DFT (r2SCAN) gives Cs2Mo3O10 in C2/c, No. 15 a Pugh's ductility index (B/G) of 2.56, a vl of 2.83 km s⁻¹, a S-wave velocity VS of 1.43 km s⁻¹, an average elastic wave velocity vm of 1.61 km s⁻¹, a Debye temperature (ΘD) of 178 K and a minimal lattice thermal conductivity (k_min) of 0.44 W/m·K.
r2SCAN+rVV10 predicts that Y5CoTe4 in I4/m has a Pugh's ductility index (B/G) of 1.59, a vl of 4.15 km s⁻¹, a S-wave velocity VS of 2.43 km s⁻¹, an average elastic wave velocity vm of 2.69 km s⁻¹, a Debye temperature (ΘD) of 263 K and a minimal lattice thermal conductivity (k_min) of 0.54 W/m·K.
r2SCAN+rVV10 predicts that La6SiP2Se3 in C2/m, No. 12 (remark: metallic, and in good metals electrons carry most of the heat) has a Pugh's ductility index (B/G) of 1.73, a vl of 4.78 km s⁻¹, a S-wave velocity VS of 2.73 km s⁻¹, an average elastic wave velocity vm of 3.03 km s⁻¹, a Debye temperature (ΘD) of 296 K and a minimal lattice thermal conductivity (k_min) of 0.61 W/m·K.
DFT (r2SCAN) predicts that BeAlB in F-43m, No. 216 has a Pugh's ductility index (B/G) of 1.02, a vl of 11.4 km s⁻¹, a S-wave velocity VS of 7.46 km s⁻¹, an average elastic wave velocity vm of 8.17 km s⁻¹, a Debye temperature (ΘD) of 1126 K and a minimal lattice thermal conductivity (k_min) of 3.1 W/m·K.
DFT (r2SCAN) gives Ag9BS6 in P1 a Pugh's ductility index (B/G) of 3.93, a vl of 3.42 km s⁻¹, a S-wave velocity VS of 1.49 km s⁻¹, an average elastic wave velocity vm of 1.69 km s⁻¹, a Debye temperature (ΘD) of 189 K and a minimal lattice thermal conductivity (k_min) of 0.51 W/m·K.
DFT (r2SCAN) gives Zr2Ru5AlSi2 in P4/mbm, No. 127 (remark: metallic, and in good metals electrons carry most of the heat) a Pugh's ductility index (B/G) of 1.97, a vl of 6.50 km s⁻¹, a S-wave velocity VS of 3.58 km s⁻¹, an average elastic wave velocity vm of 3.99 km s⁻¹, a Debye temperature (ΘD) of 481 K and a minimal lattice thermal conductivity (k_min) of 1.3 W/m·K.
r2SCAN+rVV10 gives BaCu2P2Se6 in P-1, No. 2 a Pugh's ductility index (B/G) of 2.35, a vl of 3.10 km s⁻¹, a S-wave velocity VS of 1.61 km s⁻¹, an average elastic wave velocity vm of 1.81 km s⁻¹, a Debye temperature (ΘD) of 182 K and a minimal lattice thermal conductivity (k_min) of 0.40 W/m·K.
DFT (r2SCAN) predicts that Fe2Co3Ga in P-3m1, No. 164 (remark: metallic, and in good metals electrons carry most of the heat) has a Pugh's ductility index (B/G) of 1.85, a vl of 6.43 km s⁻¹, a S-wave velocity VS of 3.60 km s⁻¹, an average elastic wave velocity vm of 4.01 km s⁻¹, a Debye temperature (ΘD) of 530 K and a minimal lattice thermal conductivity (k_min) of 1.5 W/m·K.
DFT (r2SCAN) predicts that NiRuPt2 in Pmmm, No. 47 (remark: metallic, and in good metals electrons carry most of the heat) has a Pugh's ductility index (B/G) of 2.11, a vl of 4.88 km s⁻¹, a S-wave velocity VS of 2.63 km s⁻¹, an average elastic wave velocity vm of 2.93 km s⁻¹, a Debye temperature (ΘD) of 364 K and a minimal lattice thermal conductivity (k_min) of 0.98 W/m·K.
DFT (r2SCAN) gives BaSm2Sc2O7 in P4_2/mnm, No. 136 a Pugh's ductility index (B/G) of 1.89, a vl of 6.33 km s⁻¹, a S-wave velocity VS of 3.53 km s⁻¹, an average elastic wave velocity vm of 3.93 km s⁻¹, a Debye temperature (ΘD) of 485 K and a minimal lattice thermal conductivity (k_min) of 1.3 W/m·K.
DFT (r2SCAN) gives NiPS in P2_1/c, No. 14 (remark: metallic, and in good metals electrons carry most of the heat) a Pugh's ductility index (B/G) of 3.18, a vl of 5.59 km s⁻¹, a S-wave velocity VS of 2.63 km s⁻¹, an average elastic wave velocity vm of 2.96 km s⁻¹, a Debye temperature (ΘD) of 351 K and a minimal lattice thermal conductivity (k_min) of 0.96 W/m·K.
DFT (r2SCAN) predicts that YCrFe11 in Imm2, No. 44 (remark: metallic, and in good metals electrons carry most of the heat) has a Pugh's ductility index (B/G) of 1.78, a vl of 5.74 km s⁻¹, a S-wave velocity VS of 3.25 km s⁻¹, an average elastic wave velocity vm of 3.61 km s⁻¹, a Debye temperature (ΘD) of 454 K and a minimal lattice thermal conductivity (k_min) of 1.2 W/m·K.